First-principles data

We ran r2SCAN+rVV10 on the (103) surface of In6S7 (P21/m) and found that its surface energy is 0.53 J/m^2.
When ZrCu (Cm) is calculated with DFT (r2SCAN) (remark: the magnetic order is undecided), the largest atomic magnetic moment is 0.06 Bohr magnetons, the saturation magnetisation μ_0M_s is 0.03 T and the magnitude of the spin polarization at the Fermi level is 11 %.
When NaCl-type ZrSe is calculated with DFT (r2SCAN), the D_calc is 6.89 g/cm3, the E_compound − E_competing phases is 388 meV/atom, the atomization energy per atom is 5.27 eV/atom and the DOS(EF) is 0.77 per eV per atom.
We ran DFT (r2SCAN) on AgMg2InSe4 (No. 8) and found that its calculated band gap Eg is 0.58 eV.